We ran r2SCAN+U on Fe2MoO6 (space group P21/c) and found that its volume is 12.6 Å³/atom.
When NaSrBe2Ni6ScAl13O36 (space group Pm) is calculated with r2SCAN meta-GGA, the volume is 9.2 Å³/atom.